tetragonal barium silver copper antimonide BaAgCuSb₂ in P4/nmm, (100)-oriented surface, 4.7 Å thick layer; optB88-vdW; E_vac − EF 3.8 eV
orthorhombic strontium indium gallium sulfide Sr₂InGa₃S₈ in P222; DFT-r2SCAN; cell volume per atom 24 Å3/atom
Zr2RuZn3 in R-3m; DFT-r2SCAN; N(E) within ~0.4 eV of EF 0.832 states/eV per atom
monoclinic intermetallic Fe₂Ir₅Ni₂ in C2/m, (001)-oriented surface, 11.1 Å thick layer; DFT (LDA) (remark: not the ground state); net magnetic moment μ 0.6 Bohr magnetons per atom
rhombohedral intermetallic CaSn₂ in R-3m; rMS-RPBEl; N(E) within ~0.4 eV of EF 0.206 states/eV per atom
Hg2SO4 in P2/c, neutral Hg vacancy, 28-atom cell, from the pure elements; DFT (LDA); formation enthalpy 2.1 eV
cubic manganese chromium silicide Mn₃Cr₈Si₅ in Pm-3m; MACE-MPA-0 (machine-learned potential); cell volume per atom 11 Å3/atom
trigonal mercury zinc sulfide Hg₅ZnS₆ in P3m1, neutral S vacancy (V_S) (site 2 of 6), 36-site supercell, all Δμ = 0 relative to the elemental phases; r2SCAN+D3(BJ)-ATM; formation enthalpy 1.4 eV
tetragonal intermetallic Rh₂InSn in I4/mmm, (100)-oriented surface, 4.4 Å thick layer; rev-vdW-DF2; N(E) within ~0.2 eV of EF 0.927 states/eV per atom
orthorhombic SnGeO₄ in Pmmm, (001)-oriented surface, 9.8 Å thick layer; DFT-PBEsol; calculated band gap Eg 0.9 eV
ScPd14Au in P4/mmm, neutral Pd vacancy (site 3 of 5), 32-atom cell; DFT-r2SCAN; mean outward relaxation of the nearest neighbours around the defect -0.039 Å; largest host-atom relaxation distance 0.047 Å
monoclinic Cd₃Zn₅S₂Te₆ in Cm, Au substituting for Cd (Au_Cd) (next to 1 S and 3 Te), 1 out of 6; DFT-r2SCAN; cell length a 29.30 Å; lattice parameter b 4.253 Å; c-axis length 7.489 Å; ⟨dNN⟩ (dopant site, 4-fold coordination) 2.647 Å; change in cell volume per atom -1.148 %
monoclinic BiSb₃S₃Te₃ in Pm; HISS+SOC; CBM effective mass 0.17 mₑ
Co2AlSi2 in P-3m1, W substituting for Co, 1 in 12; DFT-r2SCAN; cell length a 3.931 Å; c-axis length 4.646 Å; ⟨dNN⟩ (dopant site, 11-fold coordination) 2.576 Å; change in cell volume per atom 3.353 %
monoclinic Ru₃OsP₂O₁₀ in C2/m; N12 (remark: doubtful: it includes the strain energy of another functional's geometry); heat of formation -1.2 eV per atom
LaPd2F8 in C2/m, Ag substituting for Pd, 1 in 6; DFT-r2SCAN (remark: doubtful: a missing or small moment may come from starting with too little spin, or none); N(E) within ~0.4 eV of EF 0.259 states/eV per atom
hexagonal lanthanum palladium silver germanide La₂PdAgGe₂ in P-6m2, (11-20)-oriented surface, 11.0 Å thick layer; DFT-PBEsol; N(E) within ~0.2 eV of EF 0.725 states/eV per atom
monoclinic intermetallic LaZnGa₃ in P2₁/m, (001)-oriented surface, 17.1 Å thick layer; DFT-HSE06; E_vac − EF 4.5 eV
tetragonal intermetallic TiPd₆Bi in P4/mmm, neutral Bi vacancy (V_Bi), 32-atom host supercell; DFT-HSE06; N(E) within ~0.4 eV of EF 0.316 states/eV per atom
trigonal NbTi₂Si₃C₆ in P3m1, In substituting for Ti (In_Ti) (site 1 of 2), 1 out of 6; DFT-HSE06; energy of substitution 2.3 eV
monoclinic Ge₁₀Si₅C in Pm; DFT-r2SCAN; cell length a 6.663 Å; lattice parameter b 3.839 Å; c-axis length 12.72 Å
tetragonal lanthanum copper oxide La₄Cu₂O in I4/mmm; vdW-DF2; N(E) within ~0.2 eV of EF 0.873 states/eV per atom
tetragonal hafnium palladium germanide Hf₂PdGe₂ in P4/mbm; DFT-r2SCAN; cell volume per atom 17 Å3/atom
monoclinic gallium aluminum antimonide Ga₂AlSb₃ in Cm, neutral Sb vacancy (V_Sb) (next to 2 Al and 2 Ga), 36-site supercell, all Δμ = 0 relative to the elemental phases; AM05 (remark: doubtful: it includes the strain energy of another functional's geometry); formation enthalpy 2.9 eV
orthorhombic intermetallic Mg₂PtPd₃ in Cmmm; DFT-PBEsol (remark: without LO-TO splitting); ω_max(Γ) 297 cm-1
tetragonal titanium indium antimonide Ti₅In₂Sb in I4/mmm, (100)-oriented surface, 8.3 Å thick layer; DFT-r2SCAN; E_surf 1.5 J/m^2
orthorhombic ScGeSe₃ in Cmc2₁, 2D sheet, 1L nanosheet; DFT (LDA); N(E) within ~0.2 eV of EF 0.278 states/eV per atom
tetragonal intermetallic Nb₂Au in P4/nmm, (100)-oriented surface, 8.4 Å thick layer; DFT-PBEsol; E_surf 2.3 J/m^2
monoclinic intermetallic Mg₂GaAl₂ in P2/m, (001)-oriented surface, 13.8 Å thick layer; DFT-r2SCAN; E_surf 1.0 J/m^2
trigonal intermetallic AuCuInSn₃ in P3m1; DFT-HSE06; N(E) within ~0.4 eV of EF 0.326 states/eV per atom
orthorhombic Al₇P₆As in Imm2, Mg substituting for Al (Mg_Al) (site 1 of 4), 1 out of 14; DFT (LDA) (remark: doubtful: it includes the strain energy of another functional's geometry); energy of substitution 1.2 eV
tetragonal intermetallic HfTiMnRh in P4mm, (110)-oriented surface, 4.4 Å thick layer; DFT-PBEsol; E_vac − EF 4.1 eV